DFT results

[r²SCAN+rVV10] β-Si3N4(0001) (6.0 NH2/nm², 6.0 NH/nm²), Hf atom (in Cl4H5HfN3Ta; bonded to 3 N, and to 4 N of the surface) of the adsorbed product of the step Hf-N-H* + TaCl5 → Hf-N-TaCl4* + HCl (earlier: HfCl4 binds at N-H and loses Cl as HCl, then NH3 replaces the grafted group's Cl with NH2, releasing HCl (three times)), at a coverage of 0.67/nm² (remark: the product may have lower forms): minimum Hf–N bond length = 2.13 angstrom, longest Hf-N bond distance = 2.24 angstrom, shortest Hf–N bond length to the surface = 2.10 angstrom, maximum bond length r_max(Hf–N_surf) = 2.60 angstrom, vertical offset Δz from the highest non-H atom of the pre-adsorption surface = 0.6 angstrom